DFT results

Task: estimate the DD-PBE0 result for N_O in low-density a-InGaZnO4 (4.75 g/cm³) (O site originally coordinated by Ga (1.82 Å) and two In (2.06 and 2.11 Å)) (remark: a learned potential made the glass; not checked against measurements, and a related check on crystals missed; one site in one model).
Answer: (-1/+1) thermodynamic transition level below the conduction band edge 1.33 eV and (-1/+1) thermodynamic transition level above the valence band edge 2.94 eV